Computed values

Q: What does r2SCAN meta-GGA give for LaAuGa₂Al₄ [#123]?
A: The near-Fermi-level density of states (DOS, window half-width ≈ 0.2 eV) is 0.213 states/eV per atom.

Task: estimate the DFT-LDA result for Ti₃Sn [#223].
Answer: volume per atom 16.8 Å3/atom

Task: estimate the DFT-LDA result for Pt₃In [#166].
Answer: computed energy gap 0.00 eV
In the lab, Pt3In (Cu3Au type, Pm-3m) shows a band gap of 0 eV (a metal, no gap).

Task: estimate the MS0 result for SrLaNaSSe₂ [#63].
Answer: computed energy gap 2.28 eV

Task: estimate the HSE03 result for In₃Bi₂ [#164] (with the lattice vectors of In₃Sb₂).
Answer: frequency of the lowest Γ-point optical mode (negative values denote imaginary frequencies) 41.65 1/cm

Q: What does B1WC give for ordered In₀.₇₅Ga₀.₂₅N [#156]?
A: The computed minimum vertical band gap is 0.880 eV.

Task: estimate the DFT (PBEsol) result for Ta₅Cr [#12].
Answer: computed energy gap 0.00 eV

Q: What does optPBE-vdW give for NbIrSi2 [Pmc21]?
A: The near-Fermi-level density of states (DOS, window half-width ≈ 0.2 eV) is 0.355 states/eV per atom.

Task: estimate the r2SCAN meta-GGA result for Li₂Ta₃Nb₃O₁₆ [#5].
Answer: average bond length from Ta to its 6 closest atoms 2.001 Å and average bond length from Nb to its 6 closest atoms 2.010 Å

Q: What does HSE06 hybrid DFT give for TiAg [#51] (-1.2% (010) biaxial strain)?
A: The total magnetic moment per atom is 0.76 μB per atom.

Q: What does HSE06+D3(BJ) give for antimony selenide bromide [#160]?
A: The computed minimum vertical band gap is 1.290 eV.

Task: estimate the r2SCAN meta-GGA result for GaNbO4 [C2/m].
Answer: mean distance between the gallium site and the 6 closest atoms 1.986 Å